Simulation summary

Sn (P6$_3$/mmc)
functional: r²SCAN
first-neighbor distance r(Sn–Sn): 3.37 Å

Sc$_{11}$Fe$_4$Ga$_9$ (Cmmm)
functional: r²SCAN
density of states at the Fermi level: 0.39 per eV per atom

CrNiGe (P-62m)
functional: r²SCAN
V$_{zz}$ at the Cr nucleus: -0.66 ×10²¹ V/m²
EFG asymmetry parameter η at the Cr site: 0.15
Cr NQCC (absolute value): 2.38 MHz
highest nuclear quadrupole resonance frequency of chromium: 1.19 MHz
V$_{zz}$ at the Ni nucleus: -1.40 ×10²¹ V/m²
EFG asymmetry parameter η at the Ni site: 0.92

Ir$_2$FeAl (Fm$\bar{3}$m)
functional: r2SCAN with spin–orbit coupling
orbital moment per Ir atom (M ∥ a): 0.055 μ_B
orbital moment per Fe atom (M ∥ a): 0.056 μ_B

MgHf$_2$O$_5$ (Cmcm)
functional: r²SCAN
K$_0$: 161 GPa

La3Ag2Sn (Cmmm)
functional: r²SCAN
density: 7.18 g/cm3

FeMo$_3$S$_4$ (P$\bar{1}$)
functional: r²SCAN
Fe 3d orbital occupancy per atom: 6.4
barycentre of the filled part of the Fe 3d band referenced to the valence band edge E$_v$: -3.50 eV
Mo 4d orbital occupancy per atom: 5.2
barycentre of the filled part of the Mo 4d band referenced to the valence band edge E$_v$: -2.70 eV
S 3p orbital occupancy per atom: 4.6
barycentre of the filled part of the S 3p band referenced to the valence band edge E$_v$: -4.29 eV

IrZn$_2$ (Pnma)
functional: r²SCAN
minimum Ir–Zn interatomic distance: 2.59 Å
first-neighbor distance r(Zn–Zn): 2.61 Å

Sr5Mo2N7 (P-1)
functional: r2SCAN shifted to the HSE06 gap
refractive index (589 nm, nearly ⊥ ab plane): 2.47
n(589 nm) at 31° from the a axis: 2.53
n(589 nm) at 32° from the b axis: 2.68

NbGaSi (Cmcm)
functional: r²SCAN
mean imaginary dielectric constant ε₂ due to interband transitions at wavelengths of 800 to 2500 nm: 14

Pu$_2$SiO$_5$ (C2/c)
functional: r2SCAN+U
abs(m$_{spin}$) on Pu (SOC): 4.23 μ_B

CaSc2In2 (P4/mbm)
functional: r²SCAN
Sc NQCC (absolute value): 14.6 MHz
highest nuclear quadrupole resonance frequency of scandium: 2.90 MHz
V$_{zz}$ at the In nucleus: -16.2 ×10²¹ V/m²
EFG asymmetry parameter η at the In site: 0.33
In NQCC (absolute value): 302 MHz
highest nuclear quadrupole resonance frequency of indium: 49.8 MHz

La$_4$RhSe$_2$S (P2/m)
functional: r2SCAN+rVV10
mean imaginary dielectric constant ε₂ due to interband transitions at wavelengths of 800 to 2500 nm: 14

Fe$_2$NiPt (I$\bar{4}$m2)
functional: r²SCAN
minimum Fe–Ni interatomic distance: 2.60 Å
minimum Fe–Pt interatomic distance: 2.60 Å

PdGaSn (Pnma)
functional: r²SCAN
spectral width of the indefinite-permittivity range: 0.00 eV
mean imaginary dielectric constant ε₂ due to interband transitions at wavelengths of 800 to 2500 nm: 38

C$_6$H$_{14}$N$_2$O$_{10}$ (P$\bar{1}$)
functional: r2SCAN+rVV10
C 2p orbital occupancy per atom: 2.6
barycentre of the filled part of the C 2p band referenced to the valence band edge E$_v$: -5.28 eV
H 1s orbital occupancy per atom: 0.5
barycentre of the filled part of the H 1s band referenced to the valence band edge E$_v$: -5.88 eV
O 2p orbital occupancy per atom: 4.6
barycentre of the filled part of the O 2p band referenced to the valence band edge E$_v$: -3.61 eV

Ca5PdO6 (C2/m)
functional: r²SCAN
second-order elastic constant C$_{44}$: 83.5 GPa
second-order elastic constant C$_{55}$: 83.9 GPa
second-order elastic constant C$_{66}$: 73.9 GPa
second-order elastic constant C$_{15}$: -11.5 GPa
second-order elastic constant C$_{25}$: 10.2 GPa
second-order elastic constant C$_{35}$: 0.7 GPa

C2HK5N4 (P4/ncc)
functional: r2SCAN+rVV10
modulus of rigidity: 14.4 GPa
Young's modulus E: 37.2 GPa
lateral contraction ratio ν: 0.29
density: 2.09 g/cm3
bulk modulus B: 30.1 GPa
elastic anisotropy (universal index): 0.36

UO$_2$(SeO$_4$) (P2$_1$/c)
functional: r²SCAN
K$_0$: 21 GPa

CaLa$_3$Mg (C2/m)
functional: r²SCAN
slope of ln(magnetic moment) vs. ln(volume): 2.74
bulk modulus B: 22.6 GPa

FrPu2Cl7 (Cmmm)
functional: r2SCAN+U
Pu 6d orbital occupancy per atom: 1.8
Pu 5f orbital occupancy per atom: 5.2
barycentre of the filled part of the Pu 5f band referenced to the valence band edge E$_v$: -0.57 eV
Cl 3p orbital occupancy per atom: 5.4
barycentre of the filled part of the Cl 3p band referenced to the valence band edge E$_v$: -2.57 eV

Ca$_3$CdF$_8$ (Pm$\bar{3}$m)
functional: r²SCAN
formation energy from the elements: -3.8 eV per atom

C10H8Br2CdN2 (Pban)
functional: r2SCAN+rVV10
V$_{zz}$ at the Br nucleus: -13.8 ×10²¹ V/m²
EFG asymmetry parameter η at the Br site: 0.13
Br NQCC (absolute value): 103 MHz
highest nuclear quadrupole resonance frequency of bromine: 51.7 MHz

Cs$_3$HgH$_5$ (I4/mcm)
functional: r²SCAN
density of states effective mass for electrons: 2.3 mₑ
CB effective density of states at room temperature: 8.5e+19 cm⁻³
energy difference between the first and second conduction bands: 0.00 eV
hole effective mass: 0.92 mₑ
m*$_{DOS}$,h: 0.88 mₑ
300 K effective density of valence-band states N$_V$: 2.1e+19 cm⁻³

RuCuP (Pmn21)
functional: r²SCAN
450 nm reflectance: 45 %
550 nm reflectance: 51 %
633 nm reflectance: 51 %
650 nm reflectance: 51 %

SiO$_2$ (I$\bar{4}$3m)
functional: r²SCAN
K$_0$: 20 GPa
observed: SiO2 (amorphous, fused silica): bulk modulus = 36.6 GPa

Rb2NaBP2 (C2/m)
functional: r2SCAN+rVV10
m$_h$* along b: 1.0 mₑ
hole effective mass at 8° from the c axis: 3.6 mₑ
m$_h$* (8° from a*): 13 mₑ

Fe2Rh3 (I4/mmm)
functional: r²SCAN
real permittivity ε′ at 633 nm: -2.8
ε″(633 nm): 27

Sr$_2$MgNi$_3$As$_4$ (P$\bar{4}$m2)
functional: r²SCAN
product of resistivity and electron mean free path along the least favourable axis: 45.7 ×10⁻¹⁶ Ω m²

PbTa$_3$(PO$_4$)$_6$ (R3)
functional: r²SCAN
Pb 6s orbital occupancy per atom: 1.4
barycentre of the filled part of the Pb 6s band referenced to the valence band edge E$_v$: -5.89 eV
Pb 6p orbital occupancy per atom: 0.9
barycentre of the filled part of the Pb 6p band referenced to the valence band edge E$_v$: -5.94 eV
Ta 5d orbital occupancy per atom: 2.3
barycentre of the filled part of the Ta 5d band referenced to the valence band edge E$_v$: -6.48 eV

C$_{25}$H$_{34}$O$_3$ (P1)
functional: r2SCAN+rVV10
m*$_h$,a: 1.9 mₑ
hole effective mass m$_h$* at 5° from the b* axis: 17 mₑ

Eu2Co(SO4)2(TeO3)2 (P-1)
functional: r2SCAN+U
Eu 5d partial density of states at the Fermi level per eV per Eu atom: 0.017
Eu 4f partial density of states at the Fermi level per eV per Eu atom: 2.67
Co 3d partial density of states at the Fermi level per eV per Co atom: 0.41
Te 5s partial density of states at the Fermi level per eV per Te atom: 0.003
Te 5p partial density of states at the Fermi level per eV per Te atom: 0.021
S 3p partial density of states at the Fermi level per eV per S atom: 0.002